Computed values

At the DFT-PBEsol level, Ir1 Ni8 Ta2 [C2/m] (under biaxial strain of +1.5% in the (001) plane, other dimensions fixed) shows an electronic density of states near the Fermi level (within about 0.4 eV) of 1.061 states/eV per atom, a strain energy Es of 9.307 meV/atom and an average of the two in-plane principal stresses (tension taken as positive) of 7.947 GPa.

At the DFT-r2SCAN level, Co5 Nb1 [Cmmm] (in the ferromagnetic phase) shows an electronic density of states near the Fermi level (within about 0.4 eV) of 0.758 states/eV per atom, an electron spin polarization in an energy window around EF of -56.29 % and a maximum local spin moment of 1.778 Bohr magnetons.